Relaxed structures from a DFT study of Te on Si's site next to Te on Si's site in Si (Fd-3m)

They can include metastable forms, forms that only their symmetry keeps from distorting, and reference structures, such as a clean host or a free molecule. Many lattices were held, and may come from another functional. Learned potentials proposed many of the starting structures, and made any amorphous part.

A supercell with the defect (214 Si and 2 Te atoms, charge +2), relaxed in r2SCAN:
216
Lattice="16.3327 0 0 0 0 16.3327 0 -16.3327 0" pbc="T T T"
Si 6.129 -15.646 0.687
Si 11.539 -15.646 0.688
Si 3.415 -12.909 0.696
Si 8.84 -12.924 0.684
Si 14.283 -12.899 0.689
Si 0.682 -10.201 0.686
Si 6.128 -10.208 0.683
Si 11.561 -10.202 0.685
Si 3.412 -7.497 0.681
Si 8.845 -7.49 0.684
Si 14.283 -7.493 0.688
Si 0.644 -4.805 0.722
Si 6.136 -4.773 0.682
Si 11.547 -4.778 0.697
Si 3.44 -2.007 0.722
Si 8.839 -2.044 0.687
Si 0.762 -15.496 0.833
Si 14.139 -2.125 0.832
Si 4.767 -14.287 2.045
Si 2.041 -11.557 2.049
Si 7.483 -11.566 2.046
Si 4.767 -8.852 2.046
Si 10.204 -8.844 2.046
Si 15.651 -8.847 2.047
Si 7.491 -6.127 2.047
Si 12.925 -6.129 2.046
Si 10.196 -3.402 2.05
Si 7.485 -0.679 2.046
Si 10.194 -14.28 2.053
Si 15.616 -14.228 2.104
Si 12.918 -11.554 2.053
Si 2.054 -6.145 2.059
Si 4.783 -3.414 2.059
Si 15.654 -3.413 2.083
Si 2.049 -0.681 2.083
Si 12.868 -0.646 2.103
Si 3.414 -15.637 3.423
Si 8.84 -15.65 3.409
Si 14.283 -15.646 3.433
Si 0.686 -12.9 3.433
Si 6.126 -12.926 3.407
Si 11.563 -12.925 3.408
Si 3.407 -10.206 3.409
Si 8.845 -10.207 3.406
Si 14.287 -10.202 3.41
Si 0.679 -7.497 3.413
Si 6.127 -7.49 3.402
Si 11.563 -7.488 3.408
Si 3.404 -4.767 3.409
Si 8.844 -4.769 3.41
Si 14.275 -4.777 3.424
Si 0.676 -2.038 3.429
Si 6.135 -2.042 3.412
Si 11.538 -2.049 3.433
Si 2.041 -14.283 4.774
Si 7.484 -14.286 4.766
Si 12.919 -14.28 4.778
Si 4.766 -11.566 4.765
Si 10.204 -11.565 4.768
Si 15.646 -11.557 4.776
Si 2.047 -8.85 4.769
Si 7.486 -8.847 4.765
Si 12.925 -8.844 4.767
Si 4.769 -6.131 4.762
Si 10.205 -6.126 4.766
Si 15.654 -6.132 4.77
Si 2.046 -3.407 4.771
Si 7.489 -3.406 4.769
Si 12.922 -3.402 4.775
Si 4.77 -0.683 4.769
Si 10.196 -0.674 4.776
Si 15.647 -0.676 4.782
Si 6.128 -15.651 6.125
Si 0.682 -15.647 6.131
Si 11.562 -15.65 6.132
Si 3.407 -12.924 6.126
Si 8.845 -12.928 6.127
Si 14.287 -12.924 6.132
Si 0.683 -10.213 6.121
Si 6.126 -10.207 6.126
Si 11.566 -10.207 6.127
Si 3.408 -7.488 6.123
Si 8.845 -7.488 6.127
Si 14.287 -7.49 6.126
Si 0.681 -4.769 6.126
Si 6.126 -4.77 6.122
Si 11.562 -4.769 6.127
Si 3.407 -2.043 6.126
Si 8.851 -2.045 6.121
Si 14.285 -2.044 6.132
Si 4.768 -14.285 7.479
Si 10.205 -14.286 7.488
Si 15.651 -14.286 7.486
Si 2.047 -11.564 7.482
Si 7.487 -11.566 7.485
Si 12.926 -11.566 7.488
Si 15.65 -8.867 7.466
Si 4.767 -8.846 7.485
Si 10.206 -8.847 7.486
Si 2.047 -6.13 7.478
Si 7.486 -6.127 7.486
Si 12.924 -6.127 7.481
Si 4.77 -3.407 7.478
Si 10.203 -3.406 7.483
Si 15.65 -3.408 7.481
Si 2.047 -0.678 7.481
Si 7.506 -0.677 7.466
Si 12.925 -0.679 7.486
Si 3.413 -15.652 8.834
Si 8.847 -15.651 8.843
Si 14.285 -15.646 8.842
Si 0.681 -12.921 8.837
Si 6.128 -12.931 8.843
Si 11.565 -12.926 8.846
Si 3.409 -10.21 8.845
Si 8.846 -10.207 8.846
Si 14.288 -10.208 8.844
Si 0.691 -7.528 8.805
Si 6.125 -7.486 8.847
Si 11.57 -7.49 8.844
Si 3.406 -4.768 8.839
Si 8.849 -4.77 8.845
Si 14.29 -4.773 8.835
Si 6.167 -2.053 8.805
Si 0.688 -2.049 8.83
Si 11.559 -2.042 8.837
Si 15.643 -6.196 10.134
Si 4.837 -0.67 10.135
Si 2.055 -14.273 10.187
Si 7.493 -14.285 10.203
Si 12.927 -14.287 10.205
Si 4.771 -11.57 10.201
Si 10.206 -11.566 10.206
Si 15.656 -11.562 10.201
Si 2.047 -8.853 10.201
Si 12.925 -8.852 10.205
Si 7.486 -8.846 10.204
Si 4.765 -6.125 10.207
Si 10.21 -6.131 10.202
Si 2.044 -3.403 10.192
Si 7.494 -3.407 10.202
Si 12.913 -3.414 10.188
Si 10.202 -0.682 10.201
Si 15.656 -0.685 10.181
Si 0.646 -15.611 11.53
Si 0.673 -4.856 11.474
Si 3.498 -2.032 11.474
Si 14.249 -2.007 11.532
Si 6.138 -15.652 11.558
Si 11.549 -15.637 11.557
Si 3.406 -12.923 11.566
Si 8.846 -12.924 11.564
Si 14.276 -12.909 11.557
Si 0.682 -10.206 11.564
Si 6.127 -10.21 11.563
Si 11.563 -10.206 11.564
Si 3.407 -7.493 11.565
Si 8.849 -7.488 11.563
Si 14.291 -7.498 11.559
Si 6.133 -4.768 11.565
Si 11.563 -4.767 11.567
Si 8.846 -2.043 11.564
Si 15.459 -3.605 12.731
Si 2.242 -0.488 12.73
Si 4.785 -14.273 12.916
Si 10.198 -14.283 12.931
Si 15.656 -14.248 12.92
Si 2.048 -11.56 12.924
Si 7.49 -11.564 12.924
Si 12.923 -11.557 12.931
Si 4.77 -8.853 12.924
Si 10.203 -8.85 12.925
Si 15.651 -8.851 12.924
Si 2.043 -6.138 12.928
Si 7.493 -6.13 12.925
Si 12.912 -6.146 12.918
Si 4.78 -3.403 12.927
Si 10.201 -3.408 12.925
Si 7.491 -0.678 12.924
Si 12.889 -0.681 12.922
Te 1.259 -2.624 13.713
Si 14.139 -15.496 14.21
Si 3.442 -15.611 14.325
Si 8.84 -15.647 14.29
Si 0.677 -12.902 14.295
Si 6.135 -12.921 14.291
Si 11.539 -12.9 14.286
Si 3.408 -10.206 14.29
Si 8.851 -10.213 14.288
Si 14.286 -10.201 14.29
Si 0.688 -7.502 14.283
Si 6.167 -7.528 14.28
Si 11.558 -7.497 14.292
Si 3.497 -4.856 14.298
Si 8.845 -4.769 14.291
Si 14.25 -4.805 14.327
Si 6.142 -2.049 14.284
Si 11.542 -2.038 14.296
Si 2.052 -14.248 15.649
Si 4.771 -11.562 15.649
Si 15.656 -6.154 15.648
Si 10.201 -6.132 15.65
Si 4.79 -0.685 15.648
Si 7.486 -14.286 15.653
Si 12.867 -14.228 15.689
Si 10.196 -11.557 15.659
Si 15.648 -11.55 15.656
Si 2.048 -8.851 15.654
Si 7.506 -8.866 15.655
Si 12.925 -8.847 15.653
Si 4.837 -6.196 15.661
Si 7.49 -3.408 15.654
Si 12.888 -3.413 15.65
Si 10.189 -0.676 15.657
Te 15.646 -0.67 15.659
Si 2.24 -3.604 15.845
